Computed values

rev-vdW-DF2 gives CH2CHCHCH2O/Ir(211) a minimum adsorbate–surface C–Ir distance of 2.11 Å, a minimum adsorbate–surface O–Ir distance of 1.93 Å, a longest C-C bond length in the adsorbate of 1.52 Å and a C-O bond length of the adsorbed species of 1.42 Å.